Calculated properties

wurtzite AlN in P63mc, Mg on Al's site next to Zr on Al's site, charge +1, spin 1/2, about Cs symmetry, nucleus: Al with 4 N at 1.89 to 1.90 Å, 2.85 Å from the atom with the most spin by PBEsol on HSE06 geometries → ²⁷Al nuclear quadrupole coupling constant (NQCC) 1.53 MHz, integrated spin magnetization in the atom's Voronoi volume -0.003 electrons